Computed values

N at the Σ9 (221)[1-10] symmetric tilt grain boundary in fcc Cu, one solute atom per 0.77 nm²; RPBE (remark: the same calculation in r2SCAN missed its lab check); E_seg,min (from a bulk Cu interstitial site, negative if bound): -0.39 eV